Calculated properties

Q: What does r2SCAN give for rhombohedral BiRuF6 in No. 148?
A: The reaction energy for F2 evolution is 4.94 eV per molecule and the relative mass loss Δm/m0 for the first F2 release step is 13.4 %.